First-principles data

* amorphous form of InGaZnO4, O atom (bonded to 1 In, 1 Ga and 2 Zn; 3.33 Å from the defect) at an O vacancy holding one H (charge -1; as H on metal; the missing O was bonded to 2 In, 1 Ga and 1 Zn; nearest metals In at 2.1 Å, Ga at 2.1 Å, Zn at 2.2 Å, In at 2.3 Å and Zn at 3.3 Å): r2SCAN (remark: not checked against measurements; a learned potential made the glass; it may ionize in a larger cell; metals trap two of the electrons, and in HSE06 such forms are almost never as stable as charge +1; without the cell's charged background, about 0.2 eV higher per unit of positive charge; with the core hole its sign may differ) initial-state O 1s binding-energy shift (relative to its element's mean in the defect-free film) 0.57 eV, initial-state O 1s binding-energy shift (relative to the same atom without the defect) -0.08 eV